GGA-PBEsol gives tetragonal LuScO2S (space group P4mm) an ε(0) of 15.